{"compound": "Y4SbTe3", "space_group": "Cmmm", "method": "DFT (PBEsol)", "density of states within about 0.2 eV of the Fermi energy [states/eV per atom]": 0.467}
{"compound": "Nb5Sn2V", "space_group": "P-4m2, No. 115", "system": "under biaxial strain of +0.8% in the (100) plane", "method": "DFT (PBEsol)", "remark": "doubtful: the cells may differ in a second way, such as a distortion that only some of them made, so their differences needn't come from the stated change", "density of states within about 0.2 eV of the Fermi energy [states/eV per atom]": 1.373, "E(ε) − E(0) [meV/atom]": 0.128, "mean in-plane stress (negative in compression) [GPa]": 1.723}
{"compound": "CGaTi3", "space_group": "Pm-3m, No. 221", "system": "(001)-plane biaxial strain: +3%, cell clamped out of plane", "method": "PBEsol+SOC", "density of states within about 0.2 eV of the Fermi energy [states/eV per atom]": 0.710}
{"compound": "BiIn2Te6Ti", "space_group": "Cm, No. 8", "method": "rev-vdW-DF2", "density of states within about 0.2 eV of the Fermi energy [states/eV per atom]": 0.500}
{"compound": "In3Ni3Pd2", "space_group": "P-62m, No. 189", "method": "DFT (PBEsol)", "density of states within about 0.2 eV of the Fermi energy [states/eV per atom]": 0.485}
{"compound": "CoMnS2", "space_group": "P-4m2, No. 115", "method": "vdW-DF-cx", "density of states within about 0.2 eV of the Fermi energy [states/eV per atom]": 0.672, "mean Fermi speed [10⁵ m/s]": 2.245}
{"compound": "Co4Ir3Rh", "space_group": "P4mm, No. 99", "system": "under 6 GPa pressure", "method": "DFT (PBEsol)", "density of states within about 0.2 eV of the Fermi energy [states/eV per atom]": 1.246, "near-E_F spin polarization [%]": -12.91, "largest atomic spin magnetic moment [μ_B]": 1.627}
{"compound": "RuPt", "space_group": "P4/mmm", "system": "+2.25% shear strain between [001] and [100]", "method": "hybrid DFT (HSE06)", "density of states within about 0.2 eV of the Fermi energy [states/eV per atom]": 0.897, "mean Fermi speed [10⁵ m/s]": 7.379, "E(ε) − E(0) [meV/atom]": 5.052, "shearing stress [GPa]": 4.942}
{"compound": "ReRuIr4", "space_group": "P2/m", "method": "DFT (PBEsol)", "density of states within about 0.2 eV of the Fermi energy [states/eV per atom]": 0.769}
{"compound": "AgAlRuTa", "space_group": "F-43m, No. 216", "method": "DFT (r2SCAN)", "density of states within about 0.2 eV of the Fermi energy [states/eV per atom]": 0.894, "mean Fermi speed [10⁵ m/s]": 2.684}
{"compound": "HgNiPt4", "space_group": "P4/mmm, No. 123", "method": "HSEsol", "density of states within about 0.2 eV of the Fermi energy [states/eV per atom]": 0.392, "largest atomic spin magnetic moment [μ_B]": 1.265}
{"compound": "hcp copper", "method": "DFT (LDA)", "density of states within about 0.2 eV of the Fermi energy [states/eV per atom]": 0.322, "mean Fermi speed [10⁵ m/s]": 9.983}
{"compound": "C4MoW2Zr", "space_group": "P2/m, No. 10", "method": "HISS", "density of states within about 0.2 eV of the Fermi energy [states/eV per atom]": 0.323}
{"compound": "Ni3Sn4", "space_group": "C2/m, No. 12", "method": "HISS", "density of states within about 0.2 eV of the Fermi energy [states/eV per atom]": 0.287}
{"compound": "Pd2PtZn6", "space_group": "C2/m, No. 12", "system": "under biaxial strain of -0.75% in the (001) plane", "method": "hybrid DFT (HSE06)", "density of states within about 0.2 eV of the Fermi energy [states/eV per atom]": 0.212, "E(ε) − E(0) [meV/atom]": 0.757, "mean in-plane stress (negative in compression) [GPa]": -0.948}
{"compound": "CoRu4V5", "space_group": "P4/mmm, No. 123", "system": "under biaxial strain of -1.5% in the (001) plane", "method": "DFT (r2SCAN)", "density of states within about 0.2 eV of the Fermi energy [states/eV per atom]": 0.947, "near-E_F spin polarization [%]": 67.80, "largest atomic spin magnetic moment [μ_B]": 1.532, "E(ε) − E(0) [meV/atom]": 6.688, "mean in-plane stress (negative in compression) [GPa]": -5.020}